Compound, Symmetry, Theory, Formation energy of a 5 nm nanoparticle from MLIP-relaxed slabs (no DFT relaxation) [eV atom⁻¹]
RhSi, Pnma, "r2SCAN, with faces that a learned potential relaxed and DFT didn't", -0.596